ωB97X-D3(BJ) predicts that gaseous BrF3⁺ (doublet, cation of: bromine trifluoride) has a shortest Br–F bond length (central atom to ligand) of 1.671 Å, a longest Br(center)–F(ligand) distance of 1.727 Å, a minimum F-Br-F angle of 88 deg and a largest F–Br–F bond angle of 154 deg.
PBE0-D3(BJ) gives gaseous BrF3 a shortest Br-F bond in the coordination sphere of the central atom of 1.720 Å, a r_max(Br–F), central atom to ligand of 1.810 Å, an IAO net atomic charge on the central bromine atom of 1.46 e and a net Bader charge on the Br center of 1.61 e.
ωB97X-D3(BJ) gives gaseous BrF5⁻ (doublet, anion of: bromine pentafluoride) a shortest Br–F bond length (central atom to ligand) of 1.856 Å, a longest Br(center)–F(ligand) distance of 2.168 Å, a minimum F-Br-F angle of 89 deg and a largest F–Br–F bond angle of 179 deg.